DFT results

- ScHO2 (space group Cmc2_1), at p = 4 GPa: rev-vdW-DF2 frequency of the lowest Γ-point optical mode (negative values denote imaginary frequencies) 171.2 cm⁻¹
- ordered Ga0.25Al0.75As (space group Cm), +3% shear, axes [001] and [010]: DFT-LDA frequency of the lowest Γ-point optical mode (negative values denote imaginary frequencies) 62.02 cm⁻¹
- ordered Na0.5Li0.5NbO2 (space group P-3m1): DFT (PBE) frequency of the lowest Γ-point optical mode (negative values denote imaginary frequencies) 69.11 cm⁻¹, average ε∞ 8.354, direction-averaged n(0) 2.890
- Pb3S2Se (space group P-3m1): PET-MAD-S 1.6 (machine-learned potential) frequency of the lowest Γ-point optical mode (negative values denote imaginary frequencies) 40.04 cm⁻¹
- ordered W0.5Mo0.5STe (space group P-6m2): PBE+D3(BJ) frequency of the lowest Γ-point optical mode (negative values denote imaginary frequencies) 35.04 cm⁻¹
- CSi5 (space group I-4m2): PET-OMat-S (machine-learned potential) frequency of the lowest Γ-point optical mode (negative values denote imaginary frequencies) 136.6 cm⁻¹
- Zn3Bi2S2Cl8 (space group C2/m): PET-OMAD-S+D3(BJ) (machine-learned potential) frequency of the lowest Γ-point optical mode (negative values denote imaginary frequencies) -52.34 cm⁻¹
- Al2Rh intermetallic (space group P4/mmm), +2.25% shear, axes [100] and [001]: DFT (PBE) frequency of the lowest Γ-point optical mode (negative values denote imaginary frequencies) 175.7 cm⁻¹